Calculated properties

wurtzite AlN with Yb on 33.3% of the cation sites, stress-free, one quasi-random Al32Yb16N48 cell by r²SCAN+rVV10 -> volume per cation site 24.48 Å³, c/a ratio 1.541, mean internal parameter u 0.3930
polar orthorhombic (Pca21) Hf0.5Zr0.5O2 with N on 6.25% of the anion sites and compensating vacancies on 3.12% of the O sites, zero stress, single Hf16Zr16O58N4 SQS, lowest-energy unconstrained switching path found, 32 f.u. reversed by r²SCAN+rVV10 -> volume per cation site (at the transition state) 33.75 Å³, calculated band gap (at the transition state) 3.3 eV
polar orthorhombic HfO2 (space group Pca2_1) with 12.5% of the cations replaced by La and 6.25% by Mo, zero stress, single Hf26La4Mo2O64 SQS, homogeneous polarization switching via Pbcm, O ions crossing the cation planes by r²SCAN+rVV10 -> volume per cation site (at the transition state) 34.02 Å³, calculated band gap (at the transition state) 1.6 eV
ZnO with 33.3% cation-site Cd doping in the layered-hexagonal (h-BN-type) phase, layers held planar, fully relaxed, single Zn32Cd16O48 SQS by r²SCAN+rVV10 -> volume per cation site 24.94 Å³, c/a ratio 1.292
noncentrosymmetric orthorhombic Pca2₁ polymorph of HfO2, (101) film, biaxial in-plane strain of +2% by r²SCAN+rVV10 -> volume per cation site 33.87 Å³, mean polar displacement of the anions from their fluorite sites 0.267 Å, mean in-plane stress (positive if tensile) 7.4 GPa
wurtzite Ga0.75Sc0.25N doped with 16.7% Y on the cation sites, fully relaxed, single Ga28Sc12Y8N48 SQS by r²SCAN+rVV10 -> volume per cation site 25.88 Å³, c/a ratio 1.531, mean internal parameter u 0.3953
polar orthorhombic Hf0.5Zr0.5O2 (space group Pca2_1) with 6.25% of the cations replaced by Y and 6.25% by Ta, fully relaxed, single Hf14Zr14Y2Ta2O64 SQS by r²SCAN+rVV10 -> volume per cation site 33.66 Å³, mean polar displacement of the anions from their fluorite sites 0.285 Å
polar orthorhombic (Pca21) ZrO2 with Sb on 6.25% of the cation sites and compensating vacancies on 1.56% of the O sites, stress-free, one SQS (Zr30Sb2O63), homogeneous switching, polar layers become spacers and spacers become polar by r²SCAN+rVV10 -> volume per cation site (at the transition state) 34.30 Å³, calculated band gap (at the transition state) 2.6 eV
wurtzite AlN doped with 33.3% Sc on the cation sites, (0001) film biaxially strained by -1%, one Al32Sc16N48 SQS, P reversal in 48 f.u., lowest path found, path unconstrained by r²SCAN+rVV10 -> volume per cation site (at the transition state) 23.13 Å³, c/a ratio (at the transition state) 1.587, calculated band gap (at the transition state) 3.5 eV
Ge-doped, O-deficient polar orthorhombic Pca2_1 Hf0.5Zr0.5O2 with Ge on 3.12% of cation sites and uncompensated vacancies on 3.12% of O sites, stress-free, single Zr16Hf15GeO62 special quasirandom structure, collective polarization reversal through the nonpolar tetragonal intermediate by r²SCAN+rVV10 -> volume per cation site (at the transition state) 33.65 Å³, calculated band gap (at the transition state) 1.9 eV
polar orthorhombic (Pca21) ZrO2 with Sc on 6.25% of the cation sites and compensating vacancies on 1.56% of the O sites, clamped to the polar phase's (001) plane at +1% biaxial strain, in its own lowest orientation, one quasi-random Zr30Sc2O63 cell by r²SCAN+rVV10 -> volume per cation site 34.18 Å³, mean in-plane stress (positive if tensile) 2.4 GPa
(Mg, V)-codoped AlN in the rocksalt structure (16.7% and 8.33% of cation sites, respectively), fully relaxed, single Al36Mg8V4N48 SQS by r²SCAN+rVV10 -> volume per cation site 17.14 Å³
wurtzite-structure Zn0.67Mg0.33O with 12.5% cation-site occupancy by gallium and 6.25% charge-compensating metal-site vacancies, no applied stress, one quasirandom Zn23Mg16Ga6O48 supercell, single-domain homogeneous reversal by way of the h-BN-type structure by r²SCAN+rVV10 -> volume per cation site (at the transition state) 22.63 Å³, c/a ratio (at the transition state) 1.417, calculated band gap (at the transition state) 1.9 eV
polar orthorhombic (Pca21) ZrO2 with Te on 12.5% of the cation sites, stress-free, one quasi-random Zr28Te4O64 cell, lowest unconstrained path found for polarization reversal in 32 formula units by r²SCAN+rVV10 -> volume per cation site (at the transition state) 34.64 Å³, calculated band gap (at the transition state) 3.1 eV
polar orthorhombic ZrO2 (space group Pca2_1) with 3.12% of the cations replaced by Gd and 3.12% by Nb, fully relaxed, single Zr30GdNbO64 SQS by r²SCAN+rVV10 -> volume per cation site 34.03 Å³, mean polar displacement of the anions from their fluorite sites 0.287 Å
antipolar orthorhombic (Pbca) Hf0.5Zr0.5O2 with Sc on 6.25% of the cation sites and compensating vacancies on 1.56% of the O sites, clamped to the polar phase's (111) plane at 0% biaxial strain, in its own lowest orientation, one quasi-random Hf15Zr15Sc2O63 cell by r²SCAN+rVV10 -> volume per cation site 33.36 Å³, mean in-plane stress (positive if tensile) 0.7 GPa
polar orthorhombic (Pca21) Hf0.5Zr0.5O2 with Gd on 6.25% of the cation sites and compensating vacancies on 1.56% of the O sites, (001) film at -3% biaxial strain, one quasi-random Hf15Zr15Gd2O63 cell by r²SCAN+rVV10 -> volume per cation site 32.61 Å³, mean polar displacement of the anions from their fluorite sites 0.295 Å, mean in-plane stress (positive if tensile) -14.7 GPa
silicon-doped Hf0.5Zr0.5O2, antipolar orthorhombic phase (Pbca), dopant concentration 12.5% of cation sites, fully relaxed, single Hf14Zr14Si4O64 SQS by r²SCAN+rVV10 -> volume per cation site 32.92 Å³
polar Pca2₁ phase of ZrO2 with 3.12 cat.% La and F on 1.56% of anion sites, fully relaxed, single Zr31LaO63F SQS by r²SCAN+rVV10 -> volume per cation site 34.31 Å³, mean polar displacement of the anions from their fluorite sites 0.285 Å
polar orthorhombic (Pca21) ZrO2 with Y on 6.25% of the cation sites and compensating vacancies on 1.56% of the O sites, (111) layer biaxially strained by 0%, one Zr30Y2O63 quasirandom cell, no configurational averaging by r²SCAN+rVV10 -> volume per cation site 34.27 Å³, mean polar displacement of the anions from their fluorite sites 0.268 Å, mean in-plane stress (positive if tensile) 0.1 GPa
Al0.75Sc0.25N with 8.33% cation-site La doping in the layered-hexagonal (h-BN-type) phase, layers held planar, εxx = εyy = +2% referred to the wurtzite phase's (0001) plane, one SQS realization, Al32Sc12La4N48 by r²SCAN+rVV10 -> volume per cation site 22.35 Å³, c/a ratio 1.363, mean in-plane stress (positive if tensile) -13.4 GPa
La,Sc-codoped polar orthorhombic (Pca2_1) Hf0.5Zr0.5O2 with La on 3.12% and Sc on 3.12% of the cation sites and compensating vacancies on 1.56% of the O sites, zero stress, single Hf15Zr15LaScO63 SQS, lowest-energy unconstrained switching path found, 32 f.u. reversed by r²SCAN+rVV10 -> volume per cation site (at the transition state) 33.80 Å³, calculated band gap (at the transition state) 4.4 eV
wurtzite ZnO with Be on 50% of the cation sites, stress-free, one quasi-random Zn24Be24O48 cell, uniform polarization reversal through the layered hexagonal structure by r²SCAN+rVV10 -> volume per cation site (at the transition state) 18.92 Å³, c/a ratio (at the transition state) 1.582, calculated band gap (at the transition state) 2.9 eV
P42/nmc tetragonal Hf0.5Zr0.5O2, Y on 12.5% of cation sites, compensating O vacancies on 3.12% of O sites, -2% biaxial strain relative to the polar phase's (111) plane, lowest-energy orientation for this phase, one Hf14Zr14Y4O62 SQS cell by r²SCAN+rVV10 -> volume per cation site 33.30 Å³, mean in-plane stress (positive if tensile) -3.3 GPa
wurtzite Al0.83Sc0.17N doped with 2.08% Lu on the cation sites, no applied stress, one quasirandom Al39Sc8LuN48 supercell, single-domain homogeneous reversal by way of the h-BN-type structure by r²SCAN+rVV10 -> volume per cation site (at the transition state) 21.02 Å³, c/a ratio (at the transition state) 1.294, calculated band gap (at the transition state) 2.6 eV
wurtzite Ga0.75Sc0.25N doped with 2.08% Y on the cation sites, zero stress, single Ga35Sc12YN48 SQS, lowest-energy unconstrained switching path found, 48 f.u. reversed by r²SCAN+rVV10 -> volume per cation site (at the transition state) 24.64 Å³, c/a ratio (at the transition state) 1.579, calculated band gap (at the transition state) 2.4 eV
polar orthorhombic (Pca21) ZrO2 with Sr on 3.12% of the cation sites and compensating vacancies on 1.56% of the O sites, (001) film biaxially strained by +2%, one Zr31SrO63 SQS, P reversal in 32 f.u., lowest path found, path unconstrained by r²SCAN+rVV10 -> volume per cation site (at the transition state) 35.33 Å³, calculated band gap (at the transition state) 4.0 eV
GaN with 37.5% cation-site Sc doping in the layered-hexagonal (h-BN-type) phase, layers held planar, fully relaxed, single Ga30Sc18N48 SQS by r²SCAN+rVV10 -> volume per cation site 23.60 Å³, c/a ratio 1.306
polar orthorhombic (Pca21) HfO2 with Sn on 3.12% of the cation sites and uncompensated vacancies on 3.12% of the O sites, stress-free, one quasi-random Hf31SnO62 cell, uniform polarization reversal with oxygen crossing the cation planes, through Pbcm by r²SCAN+rVV10 -> volume per cation site (at the transition state) 32.37 Å³, calculated band gap (at the transition state) 1.9 eV
wurtzite GaN doped with 41.7% Er on the cation sites, zero stress, single Ga28Er20N48 SQS, lowest-energy unconstrained switching path found, 48 f.u. reversed by r²SCAN+rVV10 (remark: 4f levels left out) -> volume per cation site (at the transition state) 27.54 Å³, c/a ratio (at the transition state) 1.530, calculated band gap (at the transition state) 2.0 eV
wurtzite GaN with Sc on 50% of the cation sites, (0001) film at +3% biaxial strain, one quasi-random Ga24Sc24N48 cell by r²SCAN+rVV10 -> volume per cation site 25.31 Å³, c/a ratio 1.382, mean internal parameter u 0.4293, mean in-plane stress (positive if tensile) 4.9 GPa
wurtzite ZnO doped with 50% Mg on the cation sites, (0001) film biaxially strained by +1%, one Zn24Mg24O48 SQS, P reversal in 48 f.u., lowest path found, path unconstrained by r²SCAN+rVV10 -> volume per cation site (at the transition state) 23.82 Å³, c/a ratio (at the transition state) 1.559, calculated band gap (at the transition state) 2.4 eV